gas-phase ligand-exchange reaction Sc(C2H5)Br2 + Zn(C2H5)2 → Sc(C2H5)2Br + Zn(C2H5)Br by ωB97X-D3(BJ) -> Sc-C distance (new bond in the first product) 2.14 Å, Sc-C Mayer bond order (new bond in the first product) 0.98, Hirshfeld charge on the Sc in the first product 0.52 e, Zn-Br distance (new bond in the second product) 2.24 Å, Zn-Br Mayer bond order (new bond in the second product) 1.04, Hirshfeld charge on the Zn in the second product 0.48 e